Computed values

## initially bare monoclinic HfO2(-111), then modified (added HBr: 0.8 per nm²), recoil ejection of HfBr from the surface, kick along the outward normal to the group HfBr as a whole with ligands that it shared with its neighbours, which has 6 Hf-O and 2 Br-Hf bonds to the surface and whose Hf lies 2.03 Å below the highest atom, 1.31 nm² cell at 0 K, one trajectory after a recoil of 22.89 eV, the departing fragment being the kicked atoms with any ligands that hung on them, less any that have broken away
r²SCAN molecular dynamics results
kinetic energy of the leaving fragment in the normal direction, t = 13.3 fs: 20.66 eV
kinetic energy of the leaving fragment in the normal direction, t = 26.8 fs: 17.40 eV
kinetic energy of the leaving fragment in the normal direction, t = 40.3 fs: 14.62 eV
kinetic energy of the leaving fragment in the normal direction, t = 56.8 fs: 11.95 eV
kinetic energy of the leaving fragment in the normal direction, t = 74.8 fs: 9.04 eV
kinetic energy of the leaving fragment in the normal direction, t = 94.3 fs: 7.26 eV